formula, space group, method, result
SnMnO4, No. 14, r²SCAN, Sn-site bond length averaged over the 6 nearest neighbours 2.050 angstrom
Y4CuO7, No. 12, PBEsol, calculated Eg 0.00 eV
PtSCl2, P-1, r2SCAN+rVV10, volume per atom 22.7 Å3/atom
Si5CSn4, R3m, PBEsol, formation energy per atom 0.38 eV/atom